Calculated properties

When a C atom (in C2H6HfO2; bonded to 3 H and O; 3.2 Å above the adsorbate-free surface's top heavy atom) of the adsorbed product of the step O-H* + O-Hf(OMe)3* → (O)2Hf(OMe)2* + MeOH (earlier: Hf(OMe)4 monomer binds at O-H and loses OMe as MeOH) on a-SiO2 with OH coverage of 4.1 nm⁻² (surface concentration Γ = 0.69 nm⁻²) is calculated with HSE06 ΔSCF on r²SCAN+rVV10 geometries (remark: its lab check passed, but had no case like this; one small patch, and a learned potential made the glass; the surface is metastable, as it has a lower form; the product may have lower forms), the BE(C 1s) relative to E_vac of the surface prior to adsorption (single-line experimental calibration) is 292.36 eV.

When a C atom (bonded to H, 2 C and Hf; one of 5 alike) of intact adsorbed HfCp(NMe2)3 on bare Mo(110) (coverage 0.89 per nm²) is calculated with r²SCAN ΔSCF on r²SCAN+rVV10 geometries (remark: its lab check passed, but had no case like this; the hole is probably overscreened in this small cell; a charge-transfer final state, so the main line may lie higher), the C 1s binding energy (referenced to the Fermi level, calibrated to one measured line) is 285.32 eV.